First-principles data

Q: What does r2SCAN+rVV10 give for Sn substituting for Al at the coincidence interface of Al-terminated θ-CuAl2(001) with two sheets of graphene (most stable site, one solute atom per 1.08 nm², matched at 3:20 surface cells, rotated by 15°, graphene strained by 3.5% and -0.4%) (remark: an idealized interface, with no sites tried inside the graphene)?
A: The distance between the tin solute and its closest copper neighbor is 2.63 Å, the distance between the tin solute and its closest aluminum neighbor is 2.77 Å, the distance between the tin solute and its closest carbon neighbor is 3.32 Å, the Bader charge of solute Sn is -0.12 e and the Voronoi cell volume of the Sn solute is 22.8 Å3.